- In4/W(110), lowest heaped or upright form: r2SCAN+rVV10 minimum intra-cluster In-In bond length 2.90 Å, d_min(W_surf) 2.76 Å, Bader net charge on the supported cluster (positive = electron-deficient) 0.20 e, cluster-projected net spin moment, Hirshfeld scheme 0.0 μB, adhesion energy of the cluster to the support, without cluster relaxation energy (positive = attractive) 8.40 eV
- BF3 adsorbed on Rh(211): r2SCAN+rVV10//rev-vdW-DF2 (remark: the same calculation in rev-vdW-DF2 missed its lab check on binding energies; the slab's lower magnetic state isn't used) ΔG_ads (harmonic approximation, 200 °C, 10 Pa) 0.64 eV, ΔG_ads (harmonic approximation, 300 °C, 10 Pa) 0.84 eV, ΔG_ads (harmonic approximation, 400 °C, 10 Pa) 1.04 eV
- surface reaction Al(N(CH3)2)2(acac)(ads) → Al(N(CH3)2)(acac)(ads) + N(CH3)2(ads) on Al/Sc-terminated Al3Sc(111), acac: acetylacetonate: RPBE//rev-vdW-DF2 (remark: this method puts whole depositions too far uphill) ΔE of reaction with adsorbates at infinite separation -0.59 eV
- Hf0.5Zr0.5O2:Ga (Pca2₁, 6.25% cation-site substitution, 1.56% of O sites vacant for charge balance), clamped to the polar phase's (001) plane at +2% biaxial strain, in its own lowest orientation, one quasi-random Hf15Zr15Ga2O63 cell: r2SCAN+rVV10 (remark: not checked against measurements) shortest edge length of the pseudo-cubic unit cell 4.971 Å, intermediate axis length of the pseudocubic unit cell 5.127 Å, longest pseudocubic lattice constant 5.348 Å
- gas-phase bond fission of NbO(NH2)3 yielding Nb(NH2)3 + O: r2SCAN-D4//ωB97X-D3(BJ) (remark: not checked against measurements; a structure keeps a stray imaginary mode) dissociation energy at 0 K 8.04 eV
- pristine Co(0001), C atom (in CH3; bonded to 3 H, and to 3 Co of the surface; one of 2 alike) of reacted InMe3 (split into CH3In (on Co) and 2 × CH3 (on Co)), coverage 1.19 per nm²: r2SCAN on r2SCAN+rVV10 geometries (remark: other products may be lower) Bader atomic charge q(C) in the electronic ground state -0.51 e, final-state Bader charge of C, including the core-hole charge -1.23 e, extra electrons in the adsorbate's Bader volumes with the core hole relative to the ground state (overestimate of charge transfer) 0.68
- diamond C(111):H surface (one H per top-layer C), band of the symmetric Si-C stretch of CH3 bonded to Si (one mode per cell) at the reacting site after the step C-H* + SiMe3(NMe2) → C-SiMe3* + HNMe2, 0.9 nm² cell: rev-vdW-DF2 (remark: the product may have lower forms) wave number (harmonic) 620 cm-1
- aqueous [Ga(OH)4]⁻, tetrahedral, singlet: ωB97M-V/SMD//B3LYP-D4 with no outer waters HOMO level -10.338 eV, LUMO energy (may be a diffuse state) 0.586 eV, solvation free energy (continuum model) -301.9 kJ/mol, μ about the COM 0.05 D
- Si(100)-(2×1) with one H on each dimer atom and adsorbed MoOCl4, coverage 0.85 per nm², reacted: split into MoCl4 (on H) and O (on Si), 1 Mo-O bond opened: HSE06-D3//r2SCAN+rVV10 (remark: not checked against measurements; other products may be lower) reaction energy for chemisorption from the gas, with reaction at the surface (negative = exothermic) -2.84 eV
- reduced-density amorphous InGaZnO4 (ρ = 5.53 g cm⁻³), Zn atom (bonded to 4 O; 1.99 Å from the defect) at an O vacancy (charge +2; the missing O was bonded to 2 In, 1 Ga and 1 Zn; nearest metals Ga at 2.0 Å, Zn at 2.0 Å, In at 2.2 Å, In at 2.7 Å and In at 2.8 Å): DFT-r2SCAN (remark: such values missed their lab check; a learned potential made the glass) ⁶⁷Zn C_Q 22.2 MHz, asymmetry η_Q of the quadrupole coupling tensor 0.86
- single hydrogen atom at an oxygen vacancy site in amorphous In-Ga-Zn oxide, cation ratio In:Ga:Zn = 5:1:6: DD-PBE0 (remark: a learned potential made the glass; not checked against measurements; in r2SCAN it would probably ionise first at some sites) standard deviation over sites of the lowest single-hop barrier, charge +1, from H on metal to a hydroxyl 0.33 eV, std. dev. of the lowest single-hop energy barrier over sites, H migration among metal sites, charge state +1 0.43 eV
- cyclo[CCCHCHCH] adsorbed on Si-terminated CoSi2(111): rev-vdW-DF2 (remark: this method missed its lab check) formation energy relative to CH4(g) and H2(g) 6.08 eV